Calculated properties

amorphous InGaZnO4, O atom (bonded to 2 In and 1 Ga; 3.44 Å from the defect) at interstitial H (charge +1; as a hydroxyl; nearest metals Zn at 2.2 Å, Ga at 2.4 Å, In at 2.7 Å, Ga at 2.8 Å and In at 2.9 Å) by HSE06 on r²SCAN geometries (remark: such values missed their lab check; a learned potential made the glass) => quadrupole coupling C_Q of ¹⁷O 6.15 MHz